Computed values

Mn3Al (P63/mmc) (on the lattice of Mn3Ga) was studied in DFT-PBEsol, where its total magnetic moment per atom equals 0.76 μ_B/atom. HfMn3Ga8 (P3m1) was studied in rev-vdW-DF2, where its total magnetic moment per atom equals 0.84 μ_B/atom. Within BEEF-vdW, C4CoFeMn2 (I-4, no. 82) (with the lattice vectors of Mn2FeCoN4) is found to have a total magnetic moment per atom of 0.12 μ_B/atom. In experiments on unstrained Co (fcc, Fm-3m), the saturation moment per atom is 1.7 μB (bulk phase value). Within MGGAC, β-cobalt metal (uniaxial [001] strain of -3%) is found to have a total magnetic moment per atom of 1.81 μ_B/atom. caesium hexafluoroiridate(IV) (Cs2IrF6) (Fm-3m, no. 225) (+3% equibiaxial strain in (111), other strain components zero) was studied in vdW-DF-C09, where its total magnetic moment per atom equals 0.11 μ_B/atom. Within DFT-PBEsol, Fe7TaZr (Cm, no. 8) is found to have a total magnetic moment per atom of 1.30 μ_B/atom. Within DFT-PBEsol, Rb2RuI6 (Fm-3m) (remark: doubtful: the smearing may have much effect on the result) is found to have a total magnetic moment per atom of 0.22 μ_B/atom. Cu2MnS3SeSi (Cm, no. 8) (pressure: 2.5 GPa) was studied in optPBE-vdW, where its total magnetic moment per atom equals 0.62 μ_B/atom. Sr2MnWO6 (P21/c) (+2.4% biaxial strain in the (100) plane) was studied in DFT-r2SCAN (remark: not the ground state), where its total magnetic moment per atom equals 0.50 μ_B/atom. Within DFT-HSE06, cerium gallate (CeGaO3) (Pm-3m, no. 221) is found to have a total magnetic moment per atom of 0.20 μ_B/atom. Measurements on AlCo2Nb (Fm-3m) find a saturation moment per atom of 0.338 μB (at 4.2 or 5 K). Within PBEsol+SOC, Heusler AlCo2Nb is found to have a total magnetic moment per atom of 0.50 μ_B/atom. Within DFT-PBEsol, cubic dipotassium hexachlororhenate (uniaxial [001] strain of -1.5%) (remark: not the ground state) is found to have a total magnetic moment per atom of 0.33 μ_B/atom. Within TPSS, CoMn (P3m1) (+2.4% biaxial strain in the (10-10) plane) is found to have a total magnetic moment per atom of 0.84 μ_B/atom. Within DFT-PBEsol, Co2GeNiSi2 (P4/mmm, no. 123) is found to have a total magnetic moment per atom of 0.13 μ_B/atom. Co5PtCu (I4mm) was studied in DFT-r2SCAN, where its total magnetic moment per atom equals 1.41 μ_B/atom. Al3CoNb2 (Cmmm, no. 65) was studied in DFT-r2SCAN, where its total magnetic moment per atom equals 0.28 μ_B/atom.